DFT results

We ran r²SCAN on La₃BiO₆ (Cmcm) and found that its formation energy from the elements is -3.10 eV/atom. When sulvanite-type copper vanadium selenide is calculated with r²SCAN, the modulus of rigidity is 24 GPa and the elastic modulus is 59 GPa. When Ca₄Nb₂O₉ (P3̄c1) is calculated with HSE06, the theoretical minimum direct energy gap is 5.61 eV. When spinel MgRh₂O₄ (Fd3̄m) (temperature: 300) is calculated with Boltzmann equation in the hybrid HSE06, the direction-averaged lattice thermal conductivity κ_lat at room temperature from the HSE06 phonon BTE is 71.54 W/m-K, the phonon thermal conductivity κph in the direction where it is lowest, from the Boltzmann equation with HSE06 at room temperature is 71.54 W/m-K, the ratio of maximum to minimum directional lattice thermal conductivity at room temperature from the Boltzmann transport equation with HSE06 is 1.00 and the average phonon broadening relative to mode frequency at room temperature from the BTE with the HSE06 hybrid functional is 0.47 %. When barium bismuth niobate (I4/mmm) is calculated with r2SCAN+rVV10, the formation energy from the elements is -2.52 eV/atom. We ran r²SCAN on Sc₄GeS₃ (Cmmm) and found that its density is 3.89 g/cm3, its energy relative to the most stable decomposition products is 13 meV atom⁻¹ and its DOS at EF is 0.36 per eV per atom. We ran r2SCAN with independent particles and HSE06's gap on Ca₃Sn₂O₇ (Cmc2₁) and found that its reciprocal dispersive power is 39.0, its variation of the optical absorption onset with polarisation is 0.16 eV, its electronic contribution to the relative permittivity at the independent-particle level is 3.51, its theoretical maximum solar cell efficiency for a film 500 nm thick is 0.0 % and its α(589 nm) is 0.00 per μm. We ran r²SCAN on MgZnTe2 (P-4m2) and found that its volume is 31.1 A^3/atom. We ran r²SCAN on YCu₄Al₂ (I4/mmm) and found that its density is 6.40 g/cm3, its energy relative to the most stable decomposition products is 19 meV atom⁻¹, its cohesive energy is 4.21 eV/atom and its DOS at EF is 0.37 per eV per atom. Measurements on GaAsO4 (P3121) find a density of 4.2 g/cm³ (hexagonal). We ran r²SCAN on alpha-quartz-type gallium orthoarsenate and found that its density is 4.20 g/cm3, its energy relative to the most stable decomposition products is -60 meV atom⁻¹ and its cohesive energy is 4.50 eV/atom. We ran r²SCAN on In2Ge2O7 (Fd-3m) and found that its modulus of rigidity is 97 GPa and its elastic modulus is 256 GPa. When SnMo₂O₈ (P2/c) is calculated with HSE06, the theoretical band-gap energy is 4.02 eV. When In5Te6 (C2/m) is calculated with the Boltzmann equation for a metal (r2SCAN, scaled by Ziman's formula, with PBEsol's spin-orbit correction), the r2SCAN Ziman electron-phonon resistivity at 77 K, SOC-corrected where applicable is 8.38 μΩ-cm. We ran r2SCAN, from the Fermi surface on Ta₃SiN₂ (P6₃/mmc) and found that its average unscreened plasma frequency is 4.64 eV. When the (010) surface of In3AsP2 (Cc) is calculated with r²SCAN, the ionization energy is 5.30 eV. When Cu₂HfGa (P6₃/mmc) is calculated with PBEsol, the volume is 14.6 A^3/atom. We ran HSE06 on MnSn₂O₆ (P4₂/mnm) and found that its theoretical band-gap energy is 2.55 eV. When RbNbB₂O₆ (Pmn2₁) is calculated with HSE06, the theoretical band-gap energy is 4.81 eV. When Ba₂SbBr (R3̄m) is calculated with r2SCAN+rVV10, the magnetic moment is 0.00 μB per atom. We ran r2SCAN, with a core hole on CsNi₄Sb₂ (R3̄m) and found that its mean Ni 2p3/2 BE (with core hole) is 852.09 eV and its span of 2p3/2 XPS binding energies over all nickel sites is 0.21 eV. When CaFeOSe (Pnma) (temperature: 300, mass of: O, mass: 64.0) is calculated with Boltzmann equation in r2SCAN, with O's mass set to 64 (remark: without scattering by spins), the κl,avg (300 K, BTE, r2SCAN, mass of one element modified) is 4.25 W/m-K, the largest principal value of the r2SCAN BTE lattice thermal conductivity tensor at room temperature with the mass of one element artificially altered is 4.88 W/m-K, the lattice thermal conductivity along the least conductive direction at room temperature (BTE, r2SCAN, one element's atomic mass modified) is 3.56 W/m-K, the ratio of κph along the most conductive direction to that along the least conductive at room temperature with one element assigned a different mass (Boltzmann transport, r²SCAN meta-GGA) is 1.37, the mean phonon thermal conductivity of the isotopically pure crystal at room temperature from the Boltzmann transport equation in r2SCAN, with the mass of one element altered is 4.28 W/m-K and the lattice thermal conductivity along the a axis at room temperature from the Boltzmann transport equation in r2SCAN with the atomic mass of one element changed is 4.31 W/m-K. When FeCo₃Ge (Cmcm) is calculated with r²SCAN, the highest magnetic moment on any atom is 3.02 μ_B, the magnetization is 1.54 T, the Fermi-level spin polarization magnitude is 35 % and the E(lowest non-FM order) − E(FM) is 116 meV per magnetic atom. When La₃YO₆ (Ia3̄) is calculated with MPB, on r2SCAN with the gap of HSE06, the shortest wavelength with anomalous dispersion in a waveguide is 616 nm. When Mg₂ZnTe₃ (Cc) is calculated with fully quasi-harmonic phonons in HSE06 (with r2SCAN's k-mesh correction), the full-QHA orientation-averaged linear expansion coefficient αL at room temperature with the HSE06 hybrid functional is 6.9 ppm/K.